Calculated properties

transition-state theory on PBEsol with r2SCAN+rVV10's prefactor gives a single Ir adatom on Cu(111) under 3% of biaxial tension (remark: not checked against measurements; functionals disagree on its spin) a rate per path of hopping in the easiest direction (25 °C) of 5.3e+10 s⁻¹.